First-principles data

Task: estimate the HSE result for the Pd₆CuAl₂(001) surface (#69) (18.2 Å film).
Answer: calculated band gap 0.0 eV

Task: estimate the HSE result for the HfZrVN₃(010) surface (#44) (6.7 Å film).
Answer: calculated band gap 0.0 eV

Q: What does HISS give for the (110) surface of MgHN (Ama2) (8.8 Å film)?
A: The calculated band gap is 3.9 eV.

Q: What does HSE give for the (010) surface of MnIr5 (Cmmm) (5.7 Å film)?
A: The calculated band gap is 0.0 eV.

Task: estimate the GGA-PBEsol result for the Mg₂NiO₃(112̄0) surface (#164) (7.5 Å film).
Answer: calculated band gap 0.0 eV

Task: estimate the r²SCAN result for the Zr₂InN(112̄0) surface (#166) (9.8 Å film).
Answer: calculated band gap 0.0 eV

Q: What does DD-r2SCANH give for Sr2P2O7 (C2/m)?
A: The calculated band gap is 8.8 eV.

Q: What does rev-vdW-DF2 give for the Li₂CuSn₂(101) surface (#141) (8.6 Å film)?
A: The calculated band gap is 0.0 eV.

Task: estimate the MS0 result for the Ga₂AlAsTe₃(010) surface (#8) (4.1 Å film).
Answer: calculated band gap 2.1 eV

Q: What does HSE give for an ultrathin sheet of MnCoTe₂ (#115) (1 layer)?
A: The calculated band gap is 0.0 eV.

Q: What does HSEsol give for the CoCrAs₂(100) surface (#31) (6.9 Å film)?
A: The calculated band gap is 0.0 eV.

Q: What does HISS give for the (110) surface of Fe2Ir (C2/m) (10.5 Å film)?
A: The calculated band gap is 0.0 eV.

Q: What does DFT-LDA give for MgPt₂Si₂ (#12)?
A: The calculated band gap is 0.0 eV.

Q: What does HSE give for the AuAlS₂(001) surface (#15) (5.8 Å film)?
A: The calculated band gap is 3.0 eV.

Measurements on bulk Au0.5Pt0.5 (alloy) find a band gap of 0 eV (metallic, no gap).
Task: estimate the HSE result for the PtAu(100) surface (#129) (11.2 Å film).
Answer: calculated band gap 0.0 eV

Q: What does HSE give for the (11-20) surface of Au2SnSb (R3m) (10.3 Å film)?
A: The calculated band gap is 0.0 eV.